Simulation summary

Compound; System; Theory; Remark; Result
Pca2_1 HfO2 (101) slab in vacuum (8 cation layers); c as the polar axis, negative surface decorated with H⁺ and positive surface with OH⁻, 3 of each per 1×2 cell of area 73 Å²; one-shot HSE06 on r2SCAN+rVV10 orbitals and geometries; "not checked against measurements; sensitive to the arrangement of H; the k-mesh can miss a band edge"; "ionisation energy (polarization's positive face) 6.99 eV; ionisation energy (polarization's negative face) 6.16 eV; electron affinity (polarization's positive face) 2.20 eV; electron affinity (polarization's negative face) 1.37 eV; calculated band gap (counting any surface states) 4.79 eV"
M-phase (P21/c) Hf0.5Zr0.5O2 (-101) film with 6 layers of metal ions and vacuum on both sides; bare, with alternating planes of hafnium and zirconium; r2SCAN+rVV10; "not checked against measurements; the k-mesh can miss a band edge"; "ionisation energy (mean of both faces) 6.79 eV; electron affinity (mean of both faces) 2.20 eV; calculated band gap (counting any surface states) 4.59 eV"
vacuum-separated ZrO2 (112) slab containing 8 cation planes and constructed from the tetragonal structure (space group P42/nmc); bare slab, lateral cell dimensions optimized, areas based on the original cut, indices in the 3.6 × 3.6 × 5.2 Å basis; r2SCAN+rVV10; "not checked against measurements; the film left that phase as it relaxed, and what it became depends on the search; the k-mesh can miss a band edge"; "ionisation energy (mean of both faces) 6.91 eV; electron affinity (mean of both faces) 2.93 eV; calculated band gap (counting any surface states) 3.98 eV"